Li$_2$HfZrO$_2$N$_2$ (space group P4/mmm) by r2SCAN meta-GGA => electric field gradient (EFG) V$_{zz}$ at lithium nuclei -0.115 ×10²¹ V/m², asymmetry parameter of the electric field gradient at Li 0.00, Li quadrupolar coupling constant C$_Q$ (absolute value) 0.111 MHz, frequency of the uppermost Li NQR line 0.056 MHz, electric field gradient (EFG) V$_{zz}$ at hafnium nuclei -8.62 ×10²¹ V/m², asymmetry parameter of the electric field gradient at Hf 0.00
CaY3Fe (space group Pm-3m) by r2SCAN meta-GGA => electric field gradient (EFG) V$_{zz}$ at calcium nuclei 0.00 ×10²¹ V/m², electric field gradient (EFG) V$_{zz}$ at yttrium nuclei -8.44 ×10²¹ V/m², asymmetry parameter of the electric field gradient at Y 0.00, electric field gradient (EFG) V$_{zz}$ at iron nuclei 0.00 ×10²¹ V/m²
BaAgAu (space group P-6m2) by r2SCAN meta-GGA => electric field gradient (EFG) V$_{zz}$ at barium nuclei -0.62 ×10²¹ V/m², asymmetry parameter of the electric field gradient at Ba 0.00, Ba quadrupolar coupling constant C$_Q$ (absolute value) 3.54 MHz, frequency of the uppermost Ba NQR line 1.77 MHz, electric field gradient (EFG) V$_{zz}$ at silver nuclei 10.3 ×10²¹ V/m², asymmetry parameter of the electric field gradient at Ag 0.00
Cs$_2$TaSI$_5$ (space group I4mm) by r2SCAN+rVV10 => electric field gradient (EFG) V$_{zz}$ at cesium nuclei -2.87 ×10²¹ V/m², asymmetry parameter of the electric field gradient at Cs 0.49, Cs quadrupolar coupling constant C$_Q$ (absolute value) 0.238 MHz, frequency of the uppermost Cs NQR line 0.050 MHz, electric field gradient (EFG) V$_{zz}$ at tantalum nuclei -27.4 ×10²¹ V/m², asymmetry parameter of the electric field gradient at Ta 0.00